Simulation summary

| crystal | space group | case | method | m_loc (solute) [μ_B] | difference in total spin moment between the defective and perfect supercells, M(defect) − M(perfect) [μ_B] |
|---|---|---|---|---|---|
| Ni | Fm-3m | Zn on Ni's site next to a vacancy of Ni, in the lowest form on its migration path | RPBE | -0.1 | -2.2 |
| bcc iron | #229 | Ni_Fe center | RPBE | 1.0 | 1.6 |